First-principles data

CoNiSi2 (#25) by DFT-LDA → net magnetization 0.02 Bohr magnetons per atom